First-principles data

With GGA-PBE, we obtain for Co$_{3}$In$_{6}$Al$_{3}$Ge (#194) a calculated E$_{g}$ sampled on the k-grid (possibly larger than the full-zone gap, set to 0 when less than 0.1 eV) of 0.00 eV.
Calculations on EuGe4Si2 (Cmcm) with PBE+U yield a calculated E$_{g}$ sampled on the k-grid (possibly larger than the full-zone gap, set to 0 when less than 0.1 eV) of 0.00 eV.
With r²SCAN, we obtain for LiVOF2 (C2/c) a calculated E$_{g}$ sampled on the k-grid (possibly larger than the full-zone gap, set to 0 when less than 0.1 eV) of 0.91 eV.
Calculations on Sr$_{3}$ScNiO$_{6}$ (#167) with r²SCAN yield a calculated E$_{g}$ sampled on the k-grid (possibly larger than the full-zone gap, set to 0 when less than 0.1 eV) of 0.00 eV.
With r²SCAN, we obtain for Fe$_{3}$CoZr$_{2}$O$_{8}$ (#15) a calculated E$_{g}$ sampled on the k-grid (possibly larger than the full-zone gap, set to 0 when less than 0.1 eV) of 0.22 eV.
Calculations on KMnCu$_{2}$F$_{7}$ (#12) with r²SCAN yield a calculated E$_{g}$ sampled on the k-grid (possibly larger than the full-zone gap, set to 0 when less than 0.1 eV) of 0.00 eV.
With r²SCAN, we obtain for spinel manganese ferrite a calculated E$_{g}$ sampled on the k-grid (possibly larger than the full-zone gap, set to 0 when less than 0.1 eV) of 0.26 eV.
With PBE+U, we obtain for LiSmCrO$_{4}$ (#5) (remark: 4f levels left out) a calculated E$_{g}$ sampled on the k-grid (possibly larger than the full-zone gap, set to 0 when less than 0.1 eV) of 1.01 eV.
With GGA-PBE, we obtain for TmY$_{2}$Co$_{13}$C$_{2}$ (#191) (remark: 4f levels left out) a calculated E$_{g}$ sampled on the k-grid (possibly larger than the full-zone gap, set to 0 when less than 0.1 eV) of 0.00 eV.
Calculations on Lu$_{5}$Fe$_{19}$C$_{6}$ (#191) with GGA-PBE yield a calculated E$_{g}$ sampled on the k-grid (possibly larger than the full-zone gap, set to 0 when less than 0.1 eV) of 0.00 eV.
With GGA-PBE, we obtain for ErNi2B2 (C2/c) (remark: 4f levels left out) a calculated E$_{g}$ sampled on the k-grid (possibly larger than the full-zone gap, set to 0 when less than 0.1 eV) of 0.00 eV.
Calculations on Ho2FeTcO6 (I4/m) with r²SCAN (remark: 4f levels left out) yield a calculated E$_{g}$ sampled on the k-grid (possibly larger than the full-zone gap, set to 0 when less than 0.1 eV) of 0.57 eV.
Calculations on Lu$_{3}$V$_{2}$MnGe$_{6}$ (#65) with GGA-PBE yield a calculated E$_{g}$ sampled on the k-grid (possibly larger than the full-zone gap, set to 0 when less than 0.1 eV) of 0.00 eV.
Calculations on Nd$_{2}$Mn$_{4}$Al$_{3}$ (#64) with GGA-PBE (remark: 4f levels left out) yield a calculated E$_{g}$ sampled on the k-grid (possibly larger than the full-zone gap, set to 0 when less than 0.1 eV) of 0.00 eV.
With PBE+U, we obtain for Na3Cr4Co5O16 (P1) a calculated E$_{g}$ sampled on the k-grid (possibly larger than the full-zone gap, set to 0 when less than 0.1 eV) of 0.69 eV.
With PBE+U, we obtain for Li$_{5}$Fe$_{7}$O$_{12}$ (#5) a calculated E$_{g}$ sampled on the k-grid (possibly larger than the full-zone gap, set to 0 when less than 0.1 eV) of 1.83 eV.